- molybdenum diselenide in P6₃/mmc, hexagonal: HSE06+D3 electronic permittivity 13.30, lowest optical vibration at Γ 36 cm⁻¹, highest vibration at Γ, with the longitudinal shift 379 cm⁻¹; vs observed: electronic permittivity 17.1 (2H, in the basal plane, infrared reflectivity)
- Pd₃Pt₂GaI₂ in I4̄m2, tetragonal: r²SCAN, with independent particles film's extinction coefficient k at 193 nm 1.42, film's refractive index n at 193 nm 1.96